We ran DD-RSH-CAM on O at an interstitial site in zinc-blende indium monoantimonide and found that its d$_{NN}$(O–Sb) at q = 0 is 1.90 angstrom.